DFT results

[ωB97X-D3(BJ)] gaseous MoO2(OMe)2, name: dimethoxodioxomolybdenum: Hirshfeld atomic charge of Mo = 1.00 e, Hirshfeld charge per terminal O on the central Mo atom = -0.37 e, q_Hirshfeld per OCH₃ ligand = -0.13 e
[ωB97M-V//ωB97X-D3(BJ)] F⁻ + I channel in DEA to gaseous IF (remark: not checked against measurements): thermochemical threshold E_th(0 K) = -0.68 eV
[ωB97M-V//ωB97X-D3(BJ)] the gas-phase oxidative addition RhCl(CO) + NH3 → RhH(NH2)Cl(CO): κ_Eckart (singlet path, highest TS, 100 °C) = 1.9, κ_Eckart (singlet path, highest TS, 200 °C) = 1.5, κ_Eckart (singlet path, highest TS, 300 °C) = 1.3, κ_Eckart (singlet path, highest TS, 400 °C) = 1.2
[HSE06 ΔSCF on r2SCAN+rVV10 geometries] dehydrated a-SiO2 surface carrying free OH groups (1.4 per nm²) alongside strained, exposed Si atoms, S atom (bonded to H and C, and to Si of the surface) of intact adsorbed PhSH, areal coverage of 0.69 per square nanometer (remark: its lab check passed, but had no case like this; one small patch, and a learned potential made the glass; the surface is metastable, as it has a lower form): S 2p3/2 core-level binding energy (CLBE, from the surface's pre-adsorption vacuum level, aligned to one measured peak) = 170.96 eV
[r²SCAN] amorphous oxide of In and Zn in the atomic ratio 5:1, O atom (of a hydroxyl; neighbours In at 2.25 Å (which has 6 O), In at 2.25 Å (6 O), In at 2.45 Å (5 O); H at 0.987 Å; 0.99 Å from the defect) at an O vacancy holding two H (charge +2; as one H on metal and a hydroxyl; the missing O was bonded to 3 In; nearest metals In at 2.1 Å, In at 2.1 Å, In at 2.3 Å, In at 3.4 Å and In at 3.6 Å) (remark: such values missed their lab check; a learned potential made the glass; includes a lasting rearrangement of the glass): ¹⁷O C_Q = -5.63 MHz, asymmetry parameter η of the electric field gradient tensor = 0.80
[RPBE//rev-vdW-DF2] atomic C adlayer on Co/Si-terminated CoSi(100), simulation cell of 1.17 nm² in the surface plane (remark: not checked against measurements; the surface itself rearranges; may be far too high, as forms that rebuild the surface were set aside): ΔE_f per adsorbate at 10.2 nm^-2 vs. CH4(g) and H2(g), mean = 3.03 eV
[DD-PBE0 on HSE06 geometries] β-Si3N4 (P6_3/m, No. 176), P_N center, charge -1, spin 1/2, on the N site with 3 Si at a mean 1.74 Å, about C1 symmetry, nucleus: Si with 4 N at 1.73 to 1.75 Å, 3.16 Å from the atom with the most spin (remark: this charge is never the stable one; the isotropic part lacks core polarization): ²⁹Si a_iso = -82.0 MHz, ²⁹Si anisotropic hyperfine parameter b (with A∥ = a + 2b) = -3.70 MHz
[rev-vdW-DF2] Pd_5/α-Al2O3(0001) (clean surface), not reacted with the substrate (remark: the same calculation in r2SCAN+rVV10 missed its lab check; the flat form isn't level): energy of the heaped or upright form less the flat-lying form = -0.16 eV
[r2SCAN on r2SCAN+rVV10 geometries] hexagonal MoS2 (2H, P63/mmc) with 12.5% Re occupancy of the Mo site (2.3×10²¹ Re atoms/cm³), layered bulk, neutral dopants in a periodic supercell, undoped r2SCAN+rVV10 lattice parameters, without SOC (remark: not checked against measurements): energy of the conduction valley at K relative to the band edge (undoped host) = 0.064 eV, change on doping in the energy of the conduction valley at K relative to the band edge = -0.039 eV
[r2SCAN+rVV10] Mn on free-standing pristine graphene under +6% biaxial strain (tensile), at its adsorption site (remark: the spin state depends on the k-mesh): Hirshfeld magnetic moment of Mn = 5.53 Bohr magnetons, total spin moment of the cell = 5.02 Bohr magnetons
[r2SCAN + Boltzmann transport with a constant relaxation time] tetragonal Hf2Ge (I4/mcm, No. 140), r2SCAN-relaxed structure (remark: this method missed its lab check on Hall coefficients for a constant mean free path; so anisotropic that a polycrystal's value can lie far from the mean): ordinary Hall coefficient for B ∥ a and ω_cτ ≪ 1 at 295 K (R_H < 0 for electrons) = 3.26 ×10⁻¹⁰ m³/C, 295 K low-field ordinary Hall coefficient (B along c, electrons negative, holes positive) = 20.4 ×10⁻¹⁰ m³/C, directional mean of the ordinary Hall coefficient for ω_cτ ≪ 1 at 295 K (R_H < 0 for electrons) = 8.96 ×10⁻¹⁰ m³/C
[LAK + Boltzmann transport with a constant relaxation time] ZrRhSn (P-62m), r2SCAN structure (remark: the same calculation in r2SCAN missed its lab check on Hall coefficients for a constant mean free path; so anisotropic that a polycrystal's value can lie far from the mean; numerically unsure, as it hardly conducts in one direction): ordinary Hall coefficient for B ∥ a and ω_cτ ≪ 1 at 295 K (R_H < 0 for electrons) = 12.0 ×10⁻¹⁰ m³/C, 295 K low-field ordinary Hall coefficient (B along c, electrons negative, holes positive) = 20.8 ×10⁻¹⁰ m³/C, directional mean of the ordinary Hall coefficient for ω_cτ ≪ 1 at 295 K (R_H < 0 for electrons) = 15.0 ×10⁻¹⁰ m³/C
[HSE06 + Boltzmann transport with a constant mean free path] TaNi2 (I4/mmm), r2SCAN structure (remark: the same calculation in r2SCAN missed its lab check; the lattice has imaginary phonons at 295 K in one or more functionals): ordinary Hall coefficient for B ∥ a and ω_cτ ≪ 1 at 295 K (R_H < 0 for electrons) = 0.837 ×10⁻¹⁰ m³/C, 295 K low-field ordinary Hall coefficient (B along c, electrons negative, holes positive) = 1.12 ×10⁻¹⁰ m³/C, directional mean of the ordinary Hall coefficient for ω_cτ ≪ 1 at 295 K (R_H < 0 for electrons) = 0.930 ×10⁻¹⁰ m³/C
[detailed balance with unit sticking on RPBE//rev-vdW-DF2] AlH2(dmap) adsorbed on Al/Ni-terminated NiAl(110), dmap: 1-dimethylamino-2-propoxide (remark: the same calculation in rev-vdW-DF2 missed its lab check on binding energies): base-10 logarithm of the desorption rate constant in s⁻¹ at 200 °C = 9.2, base-10 logarithm of the desorption rate constant in s⁻¹ at 300 °C = 10.7, base-10 logarithm of the desorption rate constant in s⁻¹ at 400 °C = 11.8
[harmonic transition-state theory on RPBE//rev-vdW-DF2] the reaction cyclo[C(CHCH2)CHCHCHCHCH]* → cyclo[C(CHCH)CHCHCHCHCH]* + H* on Ru(10-15): log10 of the forward rate constant in s⁻¹ at 200 °C = 4.8, log10 of the forward rate constant in s⁻¹ at 300 °C = 6.1, log10 of the forward rate constant in s⁻¹ at 400 °C = 7.1, 300 °C reverse rate constant per site at unit coverages, log10(k/s⁻¹) = 6.4, log10 of the reaction probability per incident gas molecule at 300 °C = 0.0
[DD-r2SCAN + one-dimensional multiphonon theory with HSE06 coupling] c-In2O3, vanadium atom occupying an indium lattice site, 6-coordinate In site, mean In–O bond length 2.19 Å, spin-only moments 1 μB (charge +1) and 2 μB (charge 0) (remark: the carrier changes its orbital on the way; the host also self-traps holes; from an extrapolated curve; other routes probably dominate; such values missed their lab check badly, and real capture can be far faster): direct non-radiative multiphonon capture cross-section for holes at 300 K, defect initially in charge state 0 = 2.9e-21 cm²